- monoclinic BaAgSbSe<sub>3</sub> (P2<sub>1</sub>/m): DFT (r2SCAN) formation energy -0.94 eV/atom
- monoclinic IrRhP<sub>2</sub>S<sub>2</sub> (P2<sub>1</sub>): r²SCAN-L formation energy -0.79 eV/atom
- Mo6RuCu (Pm-3): MACE-MPA-0 (machine-learned potential) formation energy 0.09 eV/atom
- TiGe3C4 (R3m): PET-OMat-S (machine-learned potential) formation energy 0.28 eV/atom
- SrO2 (C2/c): TPSS (remark: doubtful: it includes the strain energy of another functional's geometry) formation energy -1.95 eV/atom; vs measured: SrO2 (I4/mmm): formation enthalpy = -156.4 kcal/mol, or -2.261 eV/atom (single crystal, 298 K)
- monoclinic HfPt<sub>2</sub>Ge<sub>3</sub> (Pm): r²SCAN+SOC (remark: doubtful: it includes the strain energy of another functional's geometry) formation energy -0.34 eV/atom
- Sn5Pb4Si (R3m): PBEsol+D3(BJ) formation energy 0.25 eV/atom
- orthorhombic Pb<sub>3</sub>MgS<sub>4</sub> (Amm2): MACE-MPA-0 (machine-learned potential) formation energy -0.65 eV/atom
- trigonal Ta<sub>2</sub>NbSi<sub>3</sub>C<sub>6</sub> (P3m1): MACE-MPA-0 (machine-learned potential) formation energy -0.02 eV/atom
- Ba2Ru (P63mc): DFT-PBEsol formation energy 0.53 eV/atom
- trigonal BaIrRhO<sub>6</sub> (P312): MS-PBEl formation energy -1.20 eV/atom
- trigonal LiMn<sub>3</sub>S<sub>4</sub>F<sub>2</sub> (P-3m1): MS-B86bl (remark: doubtful: it includes the strain energy of another functional's geometry) formation energy -1.17 eV/atom
- Nb2W2CN3 (Pmm2): DFT (r2SCAN) formation energy -0.61 eV/atom
- hexagonal Tl<sub>3</sub>AsO<sub>4</sub> (P6<sub>3</sub>): hybrid DFT (HSE06) formation energy -1.08 eV/atom
- orthorhombic CsRbLi<sub>4</sub>F<sub>6</sub> (Cmmm): hybrid DFT (HSE06) (remark: doubtful: it includes the strain energy of another functional's geometry) formation energy -2.90 eV/atom
- monoclinic InGaSe<sub>2</sub> (P2<sub>1</sub>/m): PET-OMAD-S (machine-learned potential) formation energy -0.39 eV/atom